DFT results

We ran DFT-r2SCAN on TaNb6Rh (space group Amm2, no. 38) and found that its colour CIELAB (L*) is 84, its colour CIELAB (a*) is -1, its colour CIELAB (b*) is 5 and its colour CIELAB (C*) is 5.
When Pd2Zn6Al (space group C2/m) is calculated with DFT-r2SCAN, the colour CIELAB (L*) is 83, the colour CIELAB (a*) is -1, the colour CIELAB (b*) is 0.00 and the colour CIELAB (C*) is 1.